Computed values

(2,4-dimethylpentadienyl)(ethylcyclopentadienyl)ruthenium adsorbed on α-cristobalite SiO2(101) with 4.9 single silanols per nm², coverage 0.61 per nm², intact; r2SCAN+rVV10; shortest nonbonded distance from adsorbate Ru to surface H 2.50 Å; largest change in Ru-C bond length on adsorption 0.057 Å; largest change in C-C bond length on adsorption 0.011 Å
tricarbonyl(1,3-cyclohexadiene)ruthenium adsorbed on hydroxylated α-Al2O3(0001), with 15.3 bridging OH per nm², coverage 0.73 per nm², intact; r2SCAN+rVV10; shortest nonbonded distance from adsorbate Ru to surface H 2.98 Å; largest change in Ru-C bond length on adsorption 0.019 Å